Simulation summary

compound, space group, method, remark, formation energy [eV/atom]
trigonal TiAl2Si2, P-3m1, HSE06 hybrid DFT, doubtful: it includes the strain energy of another functional's geometry, -0.09
CaIr2B2, Fddd, MACE-MPA-0 (machine-learned potential), -, -0.67